Simulation summary

W2O3(BO3)2 [Pba2] was studied in r²SCAN, where its calculated density equals 4.50 g/cc, its energy above the convex hull of competing phases equals 49 meV atom⁻¹ and its E_coh per atom equals 6.50 eV/atom.

Within r²SCAN+rVV10, BiAsTeSe₂ [R3m, No. 160] is found to have a calculated density of 6.83 g/cc and an E_coh per atom of 2.86 eV/atom.

Within HSE, SnI₃Cl₃ [P1̄, No. 2] is found to have a calculated smallest direct gap of 2.40 eV.

Within r²SCAN+rVV10, Sr₁₀As₉ [R3̄m, No. 166] is found to have a calculated density of 4.30 g/cc, an E_coh per atom of 3.71 eV/atom and a density of states at the Fermi energy of 0.121 per eV per atom.

Within r²SCAN+rVV10, Pb3As2 [R-3m] is found to have a calculated density of 8.94 g/cc, an E_coh per atom of 3.19 eV/atom and a density of states at the Fermi energy of 0.167 per eV per atom.

MoO3·2H2O [P1] was studied in r²SCAN+rVV10, where its calculated band gap equals 2.64 eV.

Within r²SCAN, sodium metathioantimonite (NaSbS₂) [R3̄m, No. 166] is found to have a calculated density of 3.80 g/cc, an energy above the convex hull of competing phases of 64 meV atom⁻¹ and an E_coh per atom of 3.13 eV/atom. Experimentally, NaSbS2 (β, NaCl type, high-temperature modification, Fm-3m) has a density of 3.54 g/cm³ (directly measured, not X-ray density).

ZnThTeO₆ [P312, No. 149] was studied in HSE, where its formation energy from the elements equals -2.12 eV/atom.

K2BiH [Pnma] was studied in r²SCAN, where its volume equals 33.6 Å³ per atom.

Bi₂OS₂ [P4/nmm, No. 129] was studied in r²SCAN+rVV10, where its mh* along the heaviest direction equals 15.75 m₀, its energy separation to the next band at the valence band maximum equals 0.14 eV, its smallest vertical gap to the next band up among states near the conduction band edge equals 0.00 eV, its smallest energy separation to the next band among states near the valence band maximum equals 0.00 eV and its larger of the average electron and hole effective masses equals 0.25 m₀.

Within HSE, TlY₂GaS₄ [R3̄m, No. 166] is found to have a calculated band gap of 1.78 eV.

Within r²SCAN, Na₆TiSi₂O₉ [Cmc2₁, No. 36] is found to have a volume of 13.2 Å³ per atom.